* RhSi (space group Pnma), B migration by the interstitial mechanism: RPBE on rescaled r2SCAN geometries (remark: not checked against measurements) diffusion barrier along [100] without ZPE correction 0.85 eV, migration energy E<sub>m</sub> along [100] including r2SCAN ZPE 0.85 eV
* TiSi<sub>2</sub> (space group Fddd, orthorhombic), interstitial carbon diffusion, axes labelled so that c > b > a: r2SCAN+rVV10 on rescaled r2SCAN geometries (remark: not checked against measurements) diffusion barrier along [100] without ZPE correction 1.04 eV, migration energy E<sub>m</sub> along [100] including r2SCAN ZPE 1.01 eV